Pt in Fm-3m, phosphorus interstitial (P_i), P_PH3 = P_H2 = 1 bar, solid solution only, compounds not considered | RPBE on rescaled r2SCAN geometries (remark: not checked against measurements; run without spin, though r2SCAN would give the crystal moments; beyond the dilute limit, so only a formal value) | log10 of the phosphorus solubility (atoms per host atom) at 800 °C -1.9
VSi2 in P6222, phosphorus interstitial (P_i), P_PH3 = P_H2 = 1 bar, solid solution only, compounds not considered | r2SCAN+rVV10 on rescaled r2SCAN geometries (remark: not checked against measurements) | log10 of the phosphorus solubility (atoms per host atom) at 100 °C -51.8 | log10 of the phosphorus solubility (atoms per host atom) at 400 °C -28.7 | log10 of the phosphorus solubility (atoms per host atom) at 800 °C -17.9
Ti2N in P42/mnm, interstitial P, P takes a site of N and pushes that atom out, under 1 bar each of PH3 and H2, if no compound forms | DFT (r2SCAN) (remark: not checked against measurements; the lowest interstitial has a host atom off its site, which may take a high barrier to reach; in the undisturbed crystal it would dissolve less, bind to vacancies more strongly and perhaps move faster; beyond the dilute limit, so only a formal value) | log10 of the phosphorus solubility (atoms per host atom) at 800 °C -1.6
Mo3Si in Pm-3n, phosphorus interstitial (P_i), P_PH3 = P_H2 = 1 bar, solid solution only, compounds not considered | RPBE on rescaled r2SCAN geometries (remark: not checked against measurements) | log10 of the phosphorus solubility (atoms per host atom) at 100 °C -67.6 | log10 of the phosphorus solubility (atoms per host atom) at 400 °C -36.9 | log10 of the phosphorus solubility (atoms per host atom) at 800 °C -22.5
Ni3Al in Pm-3m, phosphorus interstitial (P_i), P_PH3 = P_H2 = 1 bar, solid solution only, compounds not considered | r2SCAN+rVV10 on rescaled r2SCAN geometries (remark: not checked against measurements; run without spin, though r2SCAN would give the crystal moments; beyond the dilute limit, so only a formal value) | log10 of the phosphorus solubility (atoms per host atom) at 800 °C -1.4